DFT results

## bixbyite In2O3 (space group Ia-3), Ca on In's site, C2-symmetric In site, charge +1
HSE06 results
on-site force constant of Ca (softest direction): 10.4 eV/Å²
on-site force constant of Ca (intermediate direction): 14.5 eV/Å²
on-site force constant of Ca (stiffest direction): 16.8 eV/Å²